Simulation summary

The (21-30) surface of Zr6FeBi2 [P-62m] (no spin) was studied in DFT (LDA), where its surface energy equals 1.5 J/m^2.
Within r2SCAN+rVV10, a (0 1 1) slab of Ag$_{3}$SnTe$_{3}$ [P2$_{1}$/c, #14] (remark: perhaps lowered by a distortion) is found to have a surface energy of 0.2 J/m^2.
Within r2SCAN+rVV10, a (0 1 0) slab of YBi$_{15}$O$_{24}$ [Pm, #6] (remark: may be polar) is found to have a surface energy of 0.7 J/m^2.
Within DFT (r2SCAN), a (3 3 1) slab of PtZnSb [F-43m, #216] is found to have a surface energy of 0.8 J/m^2.